Calculated properties

reaction Cu(hfac)(vtms)(g) + 5/2 H2(g) + 4 O2(g) → Cu(s) + vtms(g) + 5 CO2(g) + 6 HF(g), hfac: hexafluoroacetylacetonate, vtms: vinyltrimethylsilane, SiC5H12 / ωB97M-V with measured sublimation enthalpies (remark: this method missed its lab check) / enthalpy of reaction at 298 K -19.96 eV